## 4H-SiC [P63mc], Cl on C's site next to Ti on Si's site, 4H polytype, charge +1, spin 1, on the quasi-cubic site of C and the quasi-cubic site of Si, about Cs symmetry, nucleus: Si with 4 C at 1.89 to 1.90 Å and 1 Si at 2.62 Å, 5.75 Å from the atom with the most spin, mean of 2 alike
hybrid DFT (HSE06) results
remark: the ground state is unsure; the isotropic part lacks core polarization
²⁹Si principal hyperfine coupling constant (smallest in magnitude): -7.62 MHz
²⁹Si hyperfine parameter A<sub>2</sub> (principal values ordered by magnitude): -7.85 MHz
silicon-29 hyperfine interaction along the principal axis of strongest coupling: -10.3 MHz

## β-Si<sub>3</sub>N<sub>4</sub> [#176], titanium–silicon complex (Ti<sub>Si</sub>–Si<sub>N</sub>), charge 0, spin 1/2, on the N site with 3 Si at a mean 1.73 Å, about Cs symmetry, nucleus: Si with 4 N at 1.71 to 1.75 Å, 3.48 Å from the atom with the most spin, mean of 2 alike
hybrid DFT (HSE06) results
remark: the isotropic part lacks core polarization
²⁹Si principal hyperfine coupling constant (smallest in magnitude): -11.6 MHz
²⁹Si hyperfine parameter A<sub>2</sub> (principal values ordered by magnitude): -11.9 MHz
silicon-29 hyperfine interaction along the principal axis of strongest coupling: -14.3 MHz

## Si, chromium–gallium complex (Cr<sub>i</sub>–Ga<sub>Si</sub>), charge 0, spin 5/2, about C3v symmetry, nucleus: Si with 4 Si at 2.35 to 2.42 Å and 1 Cr at 2.76 Å, 2.76 Å from the atom with the most spin, mean of 3 alike
hybrid DFT (HSE06) results
remark: the isotropic part lacks core polarization
²⁹Si principal hyperfine coupling constant (smallest in magnitude): -1.03 MHz
²⁹Si hyperfine parameter A<sub>2</sub> (principal values ordered by magnitude): 2.80 MHz
silicon-29 hyperfine interaction along the principal axis of strongest coupling: 3.25 MHz

## low quartz (SiO<sub>2</sub>), gallium–gallium complex (Ga<sub>Si</sub>–Ga<sub>Si</sub>), charge -1, spin 1/2, about C1 symmetry, nucleus: Si with 4 O at 1.59 to 1.62 Å, 3.4 Å from the atom with the most spin
hybrid DFT (HSE06) results
remark: the isotropic part lacks core polarization
²⁹Si principal hyperfine coupling constant (smallest in magnitude): -0.15 MHz
²⁹Si hyperfine parameter A<sub>2</sub> (principal values ordered by magnitude): 0.89 MHz
silicon-29 hyperfine interaction along the principal axis of strongest coupling: 0.95 MHz

## monoclinic HfO2 [P21/c], Si on Hf's site next to W on Hf's site, charge -2, spin 1, about C1 symmetry, nucleus: Si with 3 O at 1.67 to 1.70 Å, part of the defect, 3.66 Å from the atom with the most spin
hybrid DFT (HSE06) results
remark: may be spin-contaminated; the isotropic part lacks core polarization
²⁹Si principal hyperfine coupling constant (smallest in magnitude): 780 MHz
²⁹Si hyperfine parameter A<sub>2</sub> (principal values ordered by magnitude): 782 MHz
silicon-29 hyperfine interaction along the principal axis of strongest coupling: 872 MHz

## Si<sub>2</sub>N<sub>2</sub>O [#36], nickel-for-silicon substitution (Ni<sub>Si</sub>), charge -1, spin 3/2, about C1 symmetry, nucleus: Si with 1 O at 1.59 Å and 3 N at 1.73 to 1.74 Å, 3.15 Å from the atom with the most spin
hybrid DFT (HSE06) results
remark: the isotropic part lacks core polarization
²⁹Si principal hyperfine coupling constant (smallest in magnitude): -3.64 MHz
²⁹Si hyperfine parameter A<sub>2</sub> (principal values ordered by magnitude): -3.75 MHz
silicon-29 hyperfine interaction along the principal axis of strongest coupling: -6.71 MHz

## alpha-quartz GeO<sub>2</sub> [#152], silicon–aluminum complex (Si<sub>Ge</sub>–Al<sub>Ge</sub>), charge +1, spin 1, about C1 symmetry, nucleus: Si with 4 O at 1.60 to 1.70 Å, part of the defect, 4.53 Å from the atom with the most spin
hybrid DFT (HSE06) results
remark: the isotropic part lacks core polarization
²⁹Si principal hyperfine coupling constant (smallest in magnitude): 13.6 MHz
²⁹Si hyperfine parameter A<sub>2</sub> (principal values ordered by magnitude): 14.3 MHz
silicon-29 hyperfine interaction along the principal axis of strongest coupling: 15.1 MHz

## zinc-blende SiGe [F-43m], interstitial Co, an ordered alloy, charge 0, spin 3/2, about Td symmetry, nucleus: Si with 4 Ge at 2.40 Å, 7.21 Å from the atom with the most spin, mean of 4 alike
hybrid DFT (HSE06) results
remark: the isotropic part lacks core polarization
²⁹Si principal hyperfine coupling constant (smallest in magnitude): -3.13 MHz
²⁹Si hyperfine parameter A<sub>2</sub> (principal values ordered by magnitude): -3.13 MHz
silicon-29 hyperfine interaction along the principal axis of strongest coupling: -3.30 MHz

## zircon-type HfSiO<sub>4</sub>, silicon–silicon complex (Si<sub>Hf</sub>–Si<sub>Hf</sub>), charge +1, spin 1/2, about C1 symmetry, nucleus: Si with 4 O at 1.59 to 1.68 Å, part of the defect, 3.97 Å from the atom with the most spin
hybrid DFT (HSE06) results
remark: the isotropic part lacks core polarization
²⁹Si principal hyperfine coupling constant (smallest in magnitude): 0.22 MHz
²⁹Si hyperfine parameter A<sub>2</sub> (principal values ordered by magnitude): 0.23 MHz
silicon-29 hyperfine interaction along the principal axis of strongest coupling: -0.42 MHz

## GaN, silicon–cadmium complex (Si<sub>Ga</sub>–Cd<sub>Ga</sub>), charge +1, spin 1/2, about C1 symmetry, nucleus: Si with 4 N at 1.74 to 1.80 Å, part of the defect, 3.92 Å from the atom with the most spin
hybrid DFT (HSE06) results
remark: the isotropic part lacks core polarization
²⁹Si principal hyperfine coupling constant (smallest in magnitude): 1.07 MHz
²⁹Si hyperfine parameter A<sub>2</sub> (principal values ordered by magnitude): 1.57 MHz
silicon-29 hyperfine interaction along the principal axis of strongest coupling: 1.66 MHz